Computed values

crystal  case  functional  remark  piezoelectric modulus d33,f of a laterally clamped film along the surface normal [pm/V]
wurtzite Al0.67Sc0.33N with 8.33% Y on the cation sublattice  (0001) film, biaxial strain ε = +2%, one Al28Sc16Y4N48 quasirandom cell, no domain walls  LDA  the same calculation in r2SCAN+rVV10 missed its lab check  29.03
Ce-substituted Pca2₁ ZrO2, 12.5% of cation sites  (001) thin film under -2% epitaxial strain, equal biaxial, one Zr28Ce4O64 SQS supercell, single-domain, Cartesian 1 along the longest lattice vector of the polar cell, 3 along +P with fluorite as the zero of polarization  GGA-PBEsol  not checked against measurements  -2.33
wurtzite AlN with 8.33% Sc on the cation sublattice  (0001) film, biaxial strain ε = 0%, one Al44Sc4N48 quasirandom cell, no domain walls  r2SCAN+rVV10  not checked against measurements  5.30
polar orthorhombic (Pca21) ZrO2 with La on 6.25% of the cation sites and compensating vacancies on 1.56% of the O sites  (111) thin film under +2% epitaxial strain, equal biaxial, one Zr30La2O63 SQS supercell, single-domain, Cartesian 1 along the longest lattice vector of the polar cell, 3 along +P with fluorite as the zero of polarization  r2SCAN+rVV10  not checked against measurements  -1.47
polar orthorhombic (Pca21) Hf0.5Zr0.5O2 with Ba on 3.12% of the cation sites and compensating vacancies on 1.56% of the O sites  (111) thin film under +2% epitaxial strain, equal biaxial, one Zr16Hf15BaO63 SQS supercell, single-domain, Cartesian 1 along the longest lattice vector of the polar cell, 3 along +P with fluorite as the zero of polarization  r²SCAN  not checked against measurements  -2.28
polar orthorhombic (Pca21) ZrO2 with Lu on 6.25% of the cation sites and compensating vacancies on 1.56% of the O sites  (001) thin film under 0% epitaxial strain, equal biaxial, one Zr30Lu2O63 SQS supercell, single-domain, Cartesian 1 along the longest lattice vector of the polar cell, 3 along +P with fluorite as the zero of polarization  GGA-PBEsol  not checked against measurements  -3.69
wurtzite AlN with 16.7% Y on the cation sublattice  (0001) film, biaxial strain ε = +1%, one Al40Y8N48 quasirandom cell, no domain walls  r2SCAN+rVV10  this method missed its lab check  7.20
polar orthorhombic (Pca21) Hf0.5Zr0.5O2 with Mg on 6.25% of the cation sites and compensating vacancies on 3.12% of the O sites  (001) thin film under -2% epitaxial strain, equal biaxial, one Hf15Zr15Mg2O62 SQS supercell, single-domain, Cartesian 1 along the longest lattice vector of the polar cell, 3 along +P with fluorite as the zero of polarization  LDA  not checked against measurements  1.04
polar orthorhombic (Pca21) HfO2 with Mg on 6.25% of the cation sites and compensating vacancies on 3.12% of the O sites  (111) film at 0% biaxial strain, one quasi-random Hf30Mg2O62 cell, single domain, axis 1 the long one and 3 along the polarization as counted from fluorite  GGA-PBEsol  not checked against measurements  -0.79
Ce-substituted Pca2₁ HfO2, 6.25% of cation sites  (111) thin film under +3% epitaxial strain, equal biaxial, one Hf30Ce2O64 SQS supercell, single-domain, Cartesian 1 along the longest lattice vector of the polar cell, 3 along +P with fluorite as the zero of polarization  LDA  not checked against measurements; functionals disagree widely  0.14
noncentrosymmetric orthorhombic Pca2₁ polymorph of HfO2  (101) film, equibiaxial strain -2%, single domain, long axis labelled 1, polarization axis labelled 3 with its sense taken from the fluorite parent  r²SCAN  not checked against measurements  -5.60
wurtzite AlN with In on 16.7% of the cation sites  (0001) film at -1% biaxial strain, one quasi-random Al40In8N48 cell, single domain  GGA-PBEsol  the same calculation in r2SCAN+rVV10 missed its lab check  3.40
polar orthorhombic (Pca21) Hf0.5Zr0.5O2 with La on 6.25% of the cation sites and compensating vacancies on 1.56% of the O sites  (001) thin film under -2% epitaxial strain, equal biaxial, one Hf15Zr15La2O63 SQS supercell, single-domain, Cartesian 1 along the longest lattice vector of the polar cell, 3 along +P with fluorite as the zero of polarization  r²SCAN  not checked against measurements; functionals disagree widely  -1.74
noncentrosymmetric orthorhombic Pca2₁ polymorph of ZrO2  (001) film, equibiaxial strain -1%, single domain, long axis labelled 1, polarization axis labelled 3 with its sense taken from the fluorite parent  r2SCAN+rVV10  not checked against measurements  -3.41
anion-doped polar o-ZrO2 with 3.12% of the anion sites occupied by N and 1.56% of the O sites vacant as charge compensation  monodomain (001) film under 0% biaxial epitaxial strain, Zr32O61N2 cell, long axis along 1, polarization (relative to fluorite) along 3  r²SCAN  not checked against measurements  -2.82
wurtzite AlN with 16.7% Lu on the cation sublattice  (0001) film, biaxial strain ε = +1%, one Al40Lu8N48 quasirandom cell, no domain walls  LDA  the same calculation in r2SCAN+rVV10 missed its lab check  9.01